{"compound": "bixbyite In2O3", "space_group": "Ia-3", "system": "Li on In's site, C2-symmetric In site, charge +1, 1 unpaired electron", "method": "DFT-HSE06", "interatomic separation r(Li-O) for the 2 O atoms closest to Li [Å]": 1.99, "Li–O distance (3rd to 4th nearest O atoms) [Å]": 2.17, "lithium–oxygen separation for the 5th to 6th closest neighbouring oxygen atoms [Å]": 2.30}